DFT results

Formula, Theory, Remark, Result
body-centered cubic Mo(111) on a tetragonal WO3(001) substrate, r²SCAN+rVV10 with HSE06 band edges, this method failed a lab check: a barrier's change between two metals on one substrate, n-type SBH -0.772 eV; p-type SBH 2.44 eV
"face-centered cubic Al(110) on a rhombohedral NaHoS2(10-14) substrate, coincidence cell 2", r²SCAN+rVV10 with HSE06 band edges, this method failed a lab check: a barrier's change between two metals on one substrate; 4f levels left out, n-type SBH 0.590 eV; p-type SBH 2.52 eV
"film of GdSi on Si(110), with interfacial Se", r²SCAN with HSE06 band edges, this method failed a lab check: a barrier's change on adding atoms; 4f levels left out, n-type SBH 0.460 eV; p-type SBH 0.659 eV
cubic VN(100) on an orthorhombic CsCuO(110) substrate, r²SCAN+rVV10 with HSE06 band edges, this method failed a lab check: a barrier's change between two metals on one substrate, n-type SBH 1.56 eV; p-type SBH 0.626 eV
face-centered cubic Ac(111) on a hexagonal WS2(0001) substrate, r²SCAN+rVV10 with HSE06 band edges, this method failed a lab check: a barrier's change between two metals on one substrate, n-type SBH 0.507 eV; p-type SBH 0.997 eV
Cu(001) bonded to bixbyite-structured In2O3(110), r²SCAN+rVV10 with HSE06 band edges, -, n-type SBH -0.0376 eV
cubic TiN(100) on a cubic Ag2O(100) substrate, r²SCAN+rVV10 with HSE06 band edges, this method failed a lab check: a barrier's change between two metals on one substrate, n-type SBH -0.0213 eV; p-type SBH 1.05 eV
body-centered cubic Ta(110) on a rhombohedral AlF3(01-12) substrate, r²SCAN+rVV10 with HSE06 band edges, this method failed a lab check: a barrier's change between two metals on one substrate, n-type SBH 3.19 eV; p-type SBH 7.56 eV